Calculated properties

compound; space group; functional; remark; alloy formation enthalpy from the R3 parent compounds Tl₃WO₃F₃ and In₃WO₃F₃ [meV atom⁻¹]
WInTl₂O₃F₃; R3; DFT-PBEsol; doubtful: the cell and its end members may not have kept one structure; -0.652